adsorbate-free Ru(0001), surface Ru atom (bonded to 9 Ru, and to O of the adsorbate; level with the adsorbate-free surface's top heavy atom; one of 2 alike) beside the adsorbed product of the step OMe* → H2C=O* + H* (earlier: OMe is adsorbed alone), at a coverage of 0.99/nm² | r2SCAN ΔSCF on r2SCAN+rVV10 geometries (remark: the product may have lower forms) | E<sub>B</sub>(Ru 3d5/2) (E<sub>F</sub> = 0, calibrated to one experimental line): 279.80 eV | Ru 3d5/2 BE shift from the substrate signal: -0.19 eV | Ru 3d5/2 core-level shift excluding final-state screening, relative to the same line of the substrate: -0.12 eV | Ru 3d5/2 XPS shift due to final-state effects, measured from the substrate's own peak: -0.07 eV